Nb2NiSi2 (space group Immm), (121) surface, no spin / r²SCAN / surface energy 2.24 J/m^2
tetragonal dihafnium silicide(110) (space group I4/mcm, tetragonal) / r2SCAN+rVV10 / surface energy 2.91 J/m^2
triclinic Cu13Si2(2-10) (space group P-1, triclinic) / r2SCAN+rVV10 / surface energy 1.71 J/m^2
trigonal Ga2Bi4S9(01-14) (space group P-3c1, trigonal) / r2SCAN+rVV10 / surface energy 0.34 J/m^2
orthorhombic AuYO3(010) (space group Pbcm, orthorhombic) / r²SCAN / surface energy 0.98 J/m^2
orthorhombic Ga2PbO4(111) (space group Ama2, orthorhombic) / r²SCAN / surface energy 1.06 J/m^2
MgSO4 (space group Cmcm), (011) surface / r2SCAN+rVV10 / surface energy 0.77 J/m^2
RbTaS5 (space group P21/c), (001) surface / r²SCAN / surface energy 0.13 J/m^2
orthorhombic WNbB3(170) (space group Cmcm, orthorhombic) / r²SCAN / surface energy 2.25 J/m^2
orthorhombic ZnCa2Si3(012) (space group Fmmm, orthorhombic) / r²SCAN / surface energy 0.81 J/m^2
monoclinic In5Pt2Sc4(20-1) (space group P2/m, monoclinic) / r²SCAN / surface energy 1.19 J/m^2
rhombohedral CaSr3Ge8(10-10) (space group R32, rhombohedral) / r²SCAN / surface energy 0.65 J/m^2
hexagonal Fe3MnTa2(11-23) (space group P63/mmc, hexagonal) / r²SCAN / surface energy 2.91 J/m^2
vysotskite (palladium sulfide), (111) slab / r²SCAN (remark: may be polar) / surface energy 0.97 J/m^2
hexagonal Ta3N(10-13) (space group P6322, hexagonal) / r²SCAN / surface energy 2.92 J/m^2
Li6Sr5 (space group Cmmm), (001) surface / PBEsol / surface energy 0.44 J/m^2